Calculated properties

formula	symmetry	case	theory	remark	energy relative to the Amm2 order [meV/atom]
monoclinic As$_2$GaIn$_3$P$_2$	#5	-	PET-MAD-S 1.6+D3(BJ) (machine-learned potential)	-	-0.884
Y2FeCoGe4	No. 5	atomic ordering with C2 symmetry	PBEsol	doubtful: the cells may differ in a second way, such as a distortion that only some of them made, so their differences needn't come from the stated change	-2.282
cubic BaO$_6$SrZr$_2$	#225	-	rigid-ion Morse (force field)	doubtful	1.758
orthorhombic Al$_3$As$_2$GaP$_2$	#35	-	PBEsol	-	0.389
Sr3Pd3Ga2Sn	Imm2	-	optB88-vdW	doubtful: it includes the strain energy of another functional's geometry	-3.006
Mg2Cd2S3Se	C2	-	WC	doubtful: it includes the strain energy of another functional's geometry	0.099
orthorhombic GeIr$_2$Si$_3$Ti$_4$	#71	-	LDA	doubtful: it includes the strain energy of another functional's geometry	-0.847
triclinic Au$_2$Nb$_3$V	#1	-	RPA@r2SCAN	-	7.369
orthorhombic BGa$_2$InP$_4$	#44	-	PBEsol	-	-23.45
Cd2HgZnSe4	Imm2	-	OFR2	doubtful: it includes the strain energy of another functional's geometry	-1.917
triclinic PbSnTe$_2$	#1	-	rev-vdW-DF2	-	0.050
CdHg3S2TeSe	Imm2	Imm2 order with 50% unlike pairs	GAM	doubtful: it includes the strain energy of another functional's geometry	-5.863
monoclinic Al$_3$HfNiPt$_2$Zr$_2$	#8	-	SevenNet-l3i5 (machine-learned potential)	doubtful: the cells may differ in a second way, such as a distortion that only some of them made, so their differences needn't come from the stated change	-7.103
monoclinic GeK$_2$Rb$_2$SiZn$_2$	#8	Cm order with 67% unlike pairs	HSE12s	doubtful: it includes the strain energy of another functional's geometry	0.415
orthorhombic GeSe$_3$Sn$_3$Te	#74	Imma order with 50% unlike pairs	SG4	doubtful: it includes the strain energy of another functional's geometry	4.567
orthorhombic GaInN$_4$Sc$_2$	#44	-	PBEsol	-	-14.37
orthorhombic In$_2$Ir$_2$NiSiTi$_3$	#38	Pm order with 30% unlike pairs	PBEsol0+SOC	doubtful: it includes the strain energy of another functional's geometry	-0.050
orthorhombic GeSi$_5$Sn$_2$	#46	-	HSE06	-	7.941
orthorhombic AgAu$_2$CaIn$_3$Y$_2$	#46	-	HISS	doubtful: it includes the strain energy of another functional's geometry	-5.792
Ni2BC	P-1	-	HSE06	doubtful: it includes the strain energy of another functional's geometry	15.73
orthorhombic AlAs$_4$B$_2$Ga	#46	-	PBEsol+D3(BJ)	doubtful: it includes the strain energy of another functional's geometry	21.77